Simulation summary

Sr2CN2F2 (space group P-3m1), O atom occupying a F lattice site (OF), 1 in 8; LDA; total magnetization of the cell: 1 μ_B; largest atomic spin magnetic moment: 0.251 μ_B
HfVF6 (space group Fm-3m), neutral F monovacancy (v_F), 32-atom cell; PBEsol+U; total magnetization of the cell: 13 μ_B; largest atomic spin magnetic moment: 2.524 μ_B
TiSi3C4 (space group P3m1), vanadium atom occupying a Ti lattice site (site 1 of 2), 12.5% V; TASK; total magnetization of the cell: 1 μ_B; largest atomic spin magnetic moment: 0.498 μ_B
ZnO2 (space group Pa-3), Fe substituting for Zn, 6.25% Fe; r2SCAN; total magnetization of the cell: 4 μ_B; largest atomic spin magnetic moment: 3.582 μ_B
W6PCl17 (space group Imm2), neutral Cl vacancy (site 6 of 8), 24-atom cell; rVV10; total magnetization of the cell: 1 μ_B; largest atomic spin magnetic moment: 0.548 μ_B
CsVN2 (space group Fd-3m), Zr substituting for V, 1 in 8; MS-B86bl (remark: doubtful); total magnetization of the cell: 0.182 μ_B; largest atomic spin magnetic moment: 0.013 μ_B
TiSiO4 (titanium orthosilicate) (space group F-43m), Al atom occupying a Ti lattice site (AlTi), 1 in 4; WC; total magnetization of the cell: 0.979 μ_B; largest atomic spin magnetic moment: 0.077 μ_B
Mg3Ga2GeO8 (space group Cm), neutral Ga monovacancy (VGa) (site 1 of 2), 28-atom cell; r2SCAN; total magnetization of the cell: 3 μ_B; largest atomic spin magnetic moment: 0.718 μ_B